DFT results

Compound; Functional; Remark; Result
arsenic-selenium-sulfur glass (23 at.% As, 37 at.% Se and 40 at.% S); r²SCAN+rVV10; a learned potential made the glass; "density 3.480 g/cm³; Young's modulus 12.4 GPa; mean coordination 2.22; mean bond length 2.295 Å; formation energy 0.0232 eV/atom"
SiN0.562 glass (mass density 2.362 g cm⁻³); DFT (r2SCAN); a learned potential made the glass; static dielectric constant 10.9
Zr19.8Hf9.2La5.1O65.8 glass; r²SCAN with HSE06's shift; a learned potential made the glass; "theoretical Tauc gap 5.20 eV; refractive index at 633 nm 2.145"
Si20.4Mg13.1Y5O61.5 glass; r²SCAN+rVV10; a learned potential made the glass; "density 3.062 g/cm³; Young's modulus 89.8 GPa; mean coordination of the cations 4.63; mean bond length 1.899 Å; formation energy -3.11 eV/atom"
amorphous Si67Ca28Al5 oxide; DFT (r2SCAN); a learned potential made the glass; static dielectric constant 6.44
Si20.6B18.3O45.8N15.3 glass; r²SCAN+rVV10; a learned potential made the glass; "density 2.215 g/cm³; Young's modulus 75.8 GPa; mean coordination of the cations 3.48; mean bond length 1.552 Å; formation energy -2.25 eV/atom"
Sn23Ga12.4O64.6 glass; DFT (r2SCAN); a learned potential made the glass; static dielectric constant 15.0
amorphous N50Si42O8 at 2.878 g/cm³; r²SCAN with HSE06's shift; "a learned potential made the glass; this method failed a lab check: refractive index"; refractive index at 633 nm 2.014
amorphous Si62Mg26La12 oxide; DFT (r2SCAN); a learned potential made the glass; formation energy -3.018 eV/atom
ITZO glass (In:Zn:Sn = 65:20:15); r²SCAN with HSE06's shift; a learned potential made the glass; refractive index at 633 nm 2.123
germanium-antimony-selenium glass (23 at.% Ge, 39 at.% Sb and 38 at.% Se); r²SCAN with HSE06's shift; a learned potential made the glass; refractive index at 1550 nm 4.447
amorphous Ge38Sb23Se39; r²SCAN with HSE06's shift; a learned potential made the glass; refractive index at 1550 nm 4.043
germanium-silicon-tellurium-selenium glass (15 at.% Ge, 30 at.% Si, 39 at.% Te and 16 at.% Se); r²SCAN+rVV10; a learned potential made the glass; "density 4.315 g/cm³; Young's modulus 24.0 GPa; mean coordination 2.89; mean bond length 2.494 Å; formation energy -0.0444 eV/atom"
Zr23.2Al8.3Hf4.7O54.9N8.9 glass; r²SCAN+rVV10; a learned potential made the glass; "density 5.700 g/cm³; Young's modulus 143 GPa; mean coordination of the cations 5.92; mean bond length 2.085 Å; formation energy -3.26 eV/atom"
germanium-tellurium-selenium glass (26 at.% Ge, 40 at.% Te and 34 at.% Se); r²SCAN with HSE06's shift; a learned potential made the glass; refractive index at 1550 nm 3.153
Hf25.2La7.3Ti2.1O65.5 glass; DFT (r2SCAN); a learned potential made the glass; static dielectric constant 19.9